Calculated properties

When N on O's site in bixbyite In2O3 (space group Ia-3) (charge 0, spin 1/2, about C1 symmetry, nucleus: In with 1 N at 2.13 Å and 5 O at 2.17 to 2.25 Å, 2.13 Å from the atom with the most spin) is calculated with DD-PBE0 on HSE06 geometries, the ¹¹⁵In nuclear quadrupole coupling constant is -200 MHz and the N↑ − N↓ in the atom's Voronoi cell is -0.006 electrons.